First-principles data

r²SCAN+rVV10 predicts that a free-standing (111) film of 5 cation layers cut from cubic (Fm-3m) HfO2 (with 2 × (O replaced by NH) on each face per 44 Å² cell) (remark: not checked against measurements; the film left that phase as it relaxed, and what it became depends on the search) has an excess normal force per unit width per face along the 7.13 Å cell edge (positive in tension) of 4.05 N/m, an excess stress per surface transverse to the 7.13 Å cell edge (positive values tensile) of 4.83 N/m and an absolute off-diagonal in-plane component of the excess stress tensor per face, with one axis along the 7.13 Å cell edge of 0.68 N/m.